- GaS, sheet, +2.4% biaxial strain in its plane: WC E_strain 9.950 meV atom⁻¹, average in-plane stress (tensile positive) 2.218 N/m
- Mn3Co2Ni7 (P2/m), under biaxial strain of +1.6% in the (001) plane: WC net spin moment 1.14 μB per atom
- Cd2Zn3Se3Te2 (R3m): Stillinger-Weber (force field) arithmetic mean of the Voigt and Reuss shear moduli 26.44 GPa, E_VRH 69.13 GPa, stiffness matrix element C11 101.0 GPa, stiffness matrix element C12 44.06 GPa, stiffness matrix element C13 37.89 GPa, stiffness matrix element C33 97.46 GPa
- ZrSnO4 (Cmmm): rigid-ion Morse (force field) cell volume per atom 12.4 Å³ per atom
- cubic perovskite strontium titanate, uniaxial strain ∥ [111]: +1.6%: PET-OMAD-S (machine-learned potential) lowest zone-center optical phonon frequency (negative if imaginary) -108.2 cm^-1
- PbSnSSe (R3m), shear strain of +4.5% between the [1-100] and [0001] directions: HSE calculated Eg^dir 0.439 eV
- Mg3ZnO4 (P4/mmm): GGA-PBEsol cell volume per atom 9.4 Å³ per atom
- Mg2C2O3Se3 (C2): RPBE cell volume per atom 21.9 Å³ per atom
- GaAl (R-3m), (10-10)-plane biaxial strain: +3%, cell clamped out of plane: MACE-MPA-0 (machine-learned potential) E_strain 12.97 meV atom⁻¹, ⟨σ∥⟩ (tension positive) 3.564 GPa
- MoV2 (Fd-3m): GGA-PBE cell volume per atom 14.3 Å³ per atom
- BiSbSeTe2 (C2/m), under biaxial strain of +0.8% in the (100) plane: PET-OMAD-S+D3(BJ) (machine-learned potential) cell volume per atom 29.1 Å³ per atom
- Pd3Au3Ge2 (R-3m), pressure: 4 GPa: r²SCAN electronic DOS in a window of about ±0.2 eV centered on the Fermi energy 0.369 states/eV per atom